{"compound": "In7P4As3", "space_group": "R3m", "method": "PET-OMAD-S (machine-learned potential)", "heat of formation [eV/atom]": -0.20}
{"compound": "MgAl2Te4", "space_group": "R-3m", "method": "rev-vdW-DF2", "heat of formation [eV/atom]": -0.55}
{"compound": "CdAt3", "space_group": "C2", "method": "r2SCAN", "heat of formation [eV/atom]": -0.73}
{"compound": "Cr2Ir", "space_group": "Fd-3m", "method": "RPA@r2SCAN", "remark": "doubtful: it includes the strain energy of another functional's geometry", "heat of formation [eV/atom]": -0.07}
{"compound": "tetragonal Hf4CoAg", "space_group": "#123", "method": "PBEsol", "heat of formation [eV/atom]": -0.19}
{"compound": "AgCu2Al", "space_group": "Pmm2", "method": "r2SCAN+rVV10", "heat of formation [eV/atom]": -0.06}
{"compound": "cubic Rb2HgTe", "space_group": "#225", "method": "r2SCAN", "heat of formation [eV/atom]": -0.91}
{"compound": "monoclinic TlSbCl6", "space_group": "#12", "method": "r2SCAN", "heat of formation [eV/atom]": -0.97}
{"compound": "tetragonal PtCu", "space_group": "#129", "method": "MS0", "heat of formation [eV/atom]": -0.09}
{"compound": "orthorhombic TiNbGe4", "space_group": "#22", "method": "LDA", "heat of formation [eV/atom]": -0.49}
{"compound": "TaIr", "space_group": "Pnma", "method": "rSCAN", "remark": "doubtful: it relaxed to a cell whose proportions differ from the given one's by over 8%", "heat of formation [eV/atom]": -0.65}
{"compound": "tetragonal Sc2NiAg", "space_group": "#123", "method": "HSE06", "heat of formation [eV/atom]": -0.40}
{"compound": "rhombohedral CuAlSn2O6", "space_group": "#146", "method": "HSE06", "heat of formation [eV/atom]": -1.70}
{"compound": "tetragonal YOsGe3", "space_group": "#107", "method": "PET-OMat-S (machine-learned potential)", "heat of formation [eV/atom]": -0.41}
{"compound": "monoclinic BeZnCdS2Se", "space_group": "#4", "method": "PBEsol", "heat of formation [eV/atom]": -0.79}
{"compound": "Hf2N2O", "space_group": "I4/mmm", "method": "r2SCAN", "remark": "doubtful", "heat of formation [eV/atom]": -2.42}
{"compound": "tetragonal ZrInSe", "space_group": "#129", "method": "WC", "remark": "doubtful: it includes the strain energy of another functional's geometry", "heat of formation [eV/atom]": -0.83}
{"compound": "tetragonal LaHf2In3", "space_group": "#123", "method": "LDA", "remark": "doubtful: it includes the strain energy of another functional's geometry", "heat of formation [eV/atom]": -0.23}
{"compound": "Cr3Si-type Ta3Si", "experiment": "Ta3Si (P42/n): formation enthalpy = -36.9 kcal/mol (298 K)", "method": "optB88-vdW", "heat of formation [eV/atom]": -0.20}
{"compound": "Hg2Zn3S2Se3", "space_group": "R3m", "method": "r2SCAN+rVV10", "heat of formation [eV/atom]": -0.60}
{"compound": "trigonal GaAl3NAs3", "space_group": "#156", "method": "PBEsol", "heat of formation [eV/atom]": -0.36}
{"compound": "rhombohedral Cd6ZnSe7", "space_group": "#160", "method": "LDA", "heat of formation [eV/atom]": -0.54}
{"compound": "monoclinic La4Se3SAt4", "space_group": "#8", "method": "SCAN+rVV10", "heat of formation [eV/atom]": -2.08}
{"compound": "tetragonal MoFe2AlN", "space_group": "#123", "method": "PBEsol", "heat of formation [eV/atom]": -0.35}
{"compound": "cubic NiGaAl", "space_group": "#216", "method": "LDA", "heat of formation [eV/atom]": -0.44}
{"compound": "monoclinic MgCd2BeS4", "space_group": "#6", "method": "r2SCAN", "heat of formation [eV/atom]": -1.06}
{"compound": "trigonal Rh3Ag2Sb", "space_group": "#164", "method": "r2SCAN-L", "remark": "doubtful: it includes the strain energy of another functional's geometry", "heat of formation [eV/atom]": -0.03}
{"compound": "MgAgInGa", "space_group": "Cm", "method": "r2SCAN", "heat of formation [eV/atom]": -0.09}
{"compound": "monoclinic Sb2N4Se3S", "space_group": "#8", "method": "HSE06+D3(BJ)", "heat of formation [eV/atom]": -0.06}
{"compound": "orthorhombic HgZn2Te3", "space_group": "#20", "method": "r2SCAN", "heat of formation [eV/atom]": -0.44}
{"compound": "trigonal La2AgIn3", "space_group": "#156", "method": "AM05", "heat of formation [eV/atom]": -0.50}
{"compound": "monoclinic Ti2MoGa2", "space_group": "#12", "method": "r2SCAN", "heat of formation [eV/atom]": -0.34}